DFT results

Q: What does r2SCAN0 give for cubic lithium iodide?
A: The TO phonon frequency at Γ is 123 cm^-1.
As measured, it has a zone-centre TO phonon of 144 cm⁻¹ (NaCl structure).